| Crystal | Space group | Theory | Bulk modulus [GPa] | observed |
|---|---|---|---|---|
| Nb3Ta3Ti | P21/m | r²SCAN | 175 | - |
| Mn2Se3 | R-3 | r²SCAN | 46 | - |
| CaLaNi17 | R3m | r²SCAN | 154 | - |
| As3Ge3K | Pbam | r2SCAN+rVV10 | 28 | - |
| Ca24Hf3O32Ru | Pm-3m | r²SCAN | 110 | - |
| Nb4V2Si5 | Ibam | r²SCAN | 204 | - |
| AlCu2HgS4 | I-42m | r2SCAN+rVV10 | 82 | - |
| NdSc3Hf4O14 | R-3m | r²SCAN | 182 | - |
| B2HfTa | Amm2 | r²SCAN | 245 | - |
| BaMnS2 | Pnma | r²SCAN | 48 | - |
| NaTa3N5 | Cmcm | GGA-PBEsol | 223 | - |
| K2Hf3Se6 | P-31m | r²SCAN | 42 | - |
| LiRh2Zn3 | Cmmm | r²SCAN | 131 | - |
| O12Sc4Ti3 | R-3 | r²SCAN | 198 | - |
| Dy2S6Tb3 | C2/m | r²SCAN | 81 | - |
| MoNb17O36Ti6 | P1 | r2SCAN+U | 164 | - |
| HfS2 | P-3m1 | r²SCAN | 28 | bulk modulus 31.9 GPa |
| BBaS3 | P1 | r²SCAN | 27 | - |
| AgAlCd2S4 | I-42m | r²SCAN | 64 | - |
| S6ScTa2 | P-31m | r2SCAN+rVV10 | 43 | - |
| CaTi4N5 | I4/m | r²SCAN | 244 | - |
| CaN3Zr2 | Pnma | r²SCAN | 196 | - |
| As2CaPd2 | I4/mmm | r²SCAN | 98 | - |
| CoO56Si7V16 | R-3 | r²SCAN | 57 | - |
| AgInSSe | I212121 | r2SCAN+rVV10 | 58 | - |
| IrSb32Sm16Zn7 | I-42m | r2SCAN+rVV10 | 69 | - |
| Ti2NbC2 | C2/m | r²SCAN | 209 | - |
| K2O12SrV4 | P4/nbm | r2SCAN+U | 43 | - |
| AgAsGa2Se2 | I-4m2 | r²SCAN | 61 | - |
| MoN2Ti | P63/mmc | r²SCAN | 323 | - |
| Br3Sb | Pnma | r2SCAN+rVV10 | 11 | - |
| La2O13P4 | C2221 | r²SCAN | 65 | - |